Simulation summary

[HSE06] Si2GeO6 (C222) (remark: doubtful: it includes the strain energy of another functional's geometry): ΔH_mix relative to SiO2 (P6222) and GeO2 (P6222) = 1.685 meV per atom